Simulation summary

At the TASK level, C on Ga's site with added H near the interface of Al2O3 on GaN(0001) (in the GaN, 3.3 Å away from interface 1 with Al₂O₃, gallium face (0001)) (remark: one site in one model; shallow levels aren't counted; the passivant doesn't stay bonded at the defect; includes a wider rearrangement of the stack) shows a stable charge state q at E_F = E_V (GaN) of 4 e and a most stable defect charge when the Fermi energy is at the bottom of the GaN conduction band of 0.00 e.
According to r2SCAN meta-GGA, an N dangling bond (backed by three Ga) near the interface of Si₃N₄ on GaN(1-100) (d_int = 1.1 Å (in GaN, from interface #2)) (remark: one site in one model; shallow levels aren't counted) has a stable charge state q at E_F = E_V (GaN) of 0.00 e and a most stable defect charge when the Fermi energy is at the bottom of the GaN conduction band of -1 e.
At the HSE06 hybrid DFT level, a Ga vacancy near the interface of an Al₂SiO₅ layer on a GaN(0001) substrate (in the GaN, 3.5 Å away from interface 1 with Al₂SiO₅, gallium face (0001)) (remark: one site in one model; shallow levels aren't counted; the defect moves or rebonds away from this site; includes a wider rearrangement of the stack) shows a stable charge state q at E_F = E_V (GaN) of 4 e and a most stable defect charge when the Fermi energy is at the bottom of the GaN conduction band of -3 e.
At the HISS level, near-interface O vacancy in SiO₂/GaN(1-100) (5.4 Å from interface 1 in a-SiO₂, coordinated by 2 Si) (remark: one site in one model; shallow levels aren't counted) shows a stable charge state q at E_F = E_V (GaN) of 2 e and a most stable defect charge when the Fermi energy is at the bottom of the GaN conduction band of 0.00 e.